DFT results

Within r2SCAN-D4/SMD//B3LYP-D4, the aqueous cleavage of the Si-C bond of SiF3-CH=CH2 (a cluster model of a low-k film, as made or after a plasma) by F⁻ (3 further explicit waters, etchant at 1 mol/L, associative path) (remark: this method missed its lab check) is found to have a Gibbs energy barrier at 25 °C (largest rise from the reactants or any minimum reached first) of 93.5 kJ/mol and a log10 of the Eyring rate per bond in s⁻¹ (25 °C, 1 mol/L of etchant) of -3.6. An O atom (bonded to 4 In at 2.12 to 2.26 Å) in amorphous 2:1:3 indium-gallium-zinc oxide (defect-free quenched configuration #7) was studied in r2SCAN (remark: such values missed their lab check; a learned potential made the glass), where its quadrupole coupling C_Q of ¹⁷O equals 2.01 MHz and its field-gradient asymmetry η equals 0.44. Ti<sub>Si</sub>-Mg<sub>Si</sub> in 4H-SiC (4H polytype, charge -1, spin 1/2, on the quasi-cubic site of Si and the quasi-cubic site of Si, about C1 symmetry, nucleus: Ti with 4 C at 1.92 to 2.03 Å, part of the defect, 4.97 Å from the atom with the most spin) was studied in r2SCAN on HSE06 geometries (remark: transition-metal guests' couplings missed their lab check; the orbital term is left out, and may be large; in a test radical the isotropic part was over 25% off the all-electron value), where its axial ⁴⁷Ti hyperfine coupling b (A∥ = a + 2b) equals 0.53 MHz. Within DD-r2SCAN, V<sub>As</sub>-Sn<sub>Ga</sub> in GaAs (total magnetization (μB): 1 for q = +1, 0 for q = 0, metastable minimum for q = +1) (remark: one charge is never the lowest (negative U); one vibration describes it poorly; such values missed their lab check) is found to have a Huang Rhys factor (charge +1, from the geometry of charge 0) of 48, an effective phonon energy (charge +1, along the +1/0 configuration coordinate) of 9 meV, a Huang Rhys factor (charge 0, from the geometry of charge +1) of 44, an effective phonon energy (charge 0, along the +1/0 configuration coordinate) of 14 meV and an emission width at 0 K (electron capture at charge +1) of 0.09 eV.